Simulation summary

Within transition-state theory on RPBE with r2SCAN+rVV10's prefactor, isolated Pt(ads) on biaxially strained Cu(110) (ε = −3%, compressive) (remark: not checked against measurements; the adatom is metastable, as it's lower once it enters or rearranges the surface) is found to have a hop frequency per pathway in the easiest direction at 25 °C of 73000 s⁻¹, a hop frequency per pathway in the easiest direction at 100 °C of 2.3e+06 s⁻¹, a hop frequency per pathway in the easiest direction at 250 °C of 1.1e+08 s⁻¹ and a hop frequency per pathway in the easiest direction at 400 °C of 9.9e+08 s⁻¹.

Within transition-state theory on r2SCAN+rVV10 with PBEsol's prefactor, an isolated platinum adatom on the (111) surface of rhodium subjected to 3% tensile biaxial strain (remark: not checked against measurements; the slab's magnetism may be an artefact) is found to have a hop frequency per pathway in the easiest direction at 25 °C of 2.2e+09 s⁻¹, a hop frequency per pathway in the easiest direction at 100 °C of 8.6e+09 s⁻¹ and a hop frequency per pathway in the easiest direction at 250 °C of 4e+10 s⁻¹.

Within transition-state theory on r2SCAN+rVV10, Ga/Al(111) (single adatom) (remark: this method missed its lab check on barriers; only a scale, as the barrier is under 3 kT) is found to have a hop frequency per pathway in the easiest direction at 25 °C of 2.1e+11 s⁻¹, a hop frequency per pathway in the easiest direction at 100 °C of 3.2e+11 s⁻¹, a hop frequency per pathway in the easiest direction at 250 °C of 5.4e+11 s⁻¹ and a hop frequency per pathway in the easiest direction at 400 °C of 7.2e+11 s⁻¹.

isolated Mn(ads) on biaxially strained Ta(110) (ε = −1.5%, compressive) was studied in transition-state theory on PBEsol with r2SCAN+rVV10's prefactor (remark: not checked against measurements), where its hop frequency per pathway in the easiest direction at 25 °C equals 1.8e+06 s⁻¹, its hop frequency per pathway in the easiest direction at 100 °C equals 3.1e+07 s⁻¹, its hop frequency per pathway in the easiest direction at 250 °C equals 7.9e+08 s⁻¹ and its hop frequency per pathway in the easiest direction at 400 °C equals 4.8e+09 s⁻¹.

Y/Hf(0001) (single adatom) was studied in transition-state theory on PBEsol (remark: the same calculation in r2SCAN+rVV10 missed its lab check on barriers; only a scale, as the barrier is under 3 kT), where its hop frequency per pathway in the easiest direction at 25 °C equals 1.1e+11 s⁻¹, its hop frequency per pathway in the easiest direction at 100 °C equals 1.9e+11 s⁻¹, its hop frequency per pathway in the easiest direction at 250 °C equals 3.6e+11 s⁻¹ and its hop frequency per pathway in the easiest direction at 400 °C equals 5.2e+11 s⁻¹.

Within transition-state theory on RPBE with r2SCAN+rVV10's prefactor, W/Ag(2 ML)/W(110) with the overlayer pseudomorphic, single adatom (remark: not checked against measurements; a lower site may have been missed; the adatom is metastable, as it's lower once it enters or rearranges the surface; the added element's arrangement is assumed) is found to have a hop frequency per pathway in the easiest direction at 25 °C of 3.9e+08 s⁻¹, a hop frequency per pathway in the easiest direction at 100 °C of 2.2e+09 s⁻¹, a hop frequency per pathway in the easiest direction at 250 °C of 1.5e+10 s⁻¹ and a hop frequency per pathway in the easiest direction at 400 °C of 4.4e+10 s⁻¹.

Within transition-state theory on r2SCAN+rVV10, a single Pb adatom on Pt(111) (remark: this method missed its lab check on barriers; the program warned about an electronic state) is found to have a hop frequency per pathway in the easiest direction at 25 °C of 4.8e+09 s⁻¹, a hop frequency per pathway in the easiest direction at 100 °C of 1.4e+10 s⁻¹ and a hop frequency per pathway in the easiest direction at 250 °C of 5e+10 s⁻¹.

an isolated titanium adatom on the (111) surface of nickel subjected to 1.5% tensile biaxial strain was studied in transition-state theory on RPBE (remark: not checked against measurements; only a scale, as the barrier is under 3 kT), where its hop frequency per pathway in the easiest direction at 250 °C equals 1.7e+11 s⁻¹ and its hop frequency per pathway in the easiest direction at 400 °C equals 3.2e+11 s⁻¹.

a single Si adatom on Os(0001) was studied in transition-state theory on r2SCAN+rVV10 (remark: this method missed its lab check on barriers), where its hop frequency per pathway in the easiest direction at 25 °C equals 250000 s⁻¹, its hop frequency per pathway in the easiest direction at 100 °C equals 7.5e+06 s⁻¹, its hop frequency per pathway in the easiest direction at 250 °C equals 3.7e+08 s⁻¹ and its hop frequency per pathway in the easiest direction at 400 °C equals 3.2e+09 s⁻¹.

Within transition-state theory on r2SCAN+rVV10, one Hf atom adsorbed on a monolayer of h-BN (remark: this method missed its lab check on barriers) is found to have a hop frequency per pathway in the easiest direction at 25 °C of 3.5e+09 s⁻¹, a hop frequency per pathway in the easiest direction at 100 °C of 1.3e+10 s⁻¹ and a hop frequency per pathway in the easiest direction at 250 °C of 5.5e+10 s⁻¹.

Cu/Ti(0001) (single adatom) was studied in transition-state theory on RPBE with PBEsol's prefactor (remark: the same calculation in r2SCAN+rVV10 missed its lab check on barriers; only a scale, as the barrier is under 3 kT), where its hop frequency per pathway in the easiest direction at 25 °C equals 7.4e+11 s⁻¹.

Within transition-state theory on HSE06//r2SCAN+rVV10 with r2SCAN+rVV10's prefactor, a single Ir adatom on a WS2 monolayer (remark: the same calculation in r2SCAN+rVV10 missed its lab check on barriers) is found to have a hop frequency per pathway in the easiest direction at 25 °C of 0.0018 s⁻¹, a hop frequency per pathway in the easiest direction at 100 °C of 2.6 s⁻¹, a hop frequency per pathway in the easiest direction at 250 °C of 11000 s⁻¹ and a hop frequency per pathway in the easiest direction at 400 °C of 1.1e+06 s⁻¹.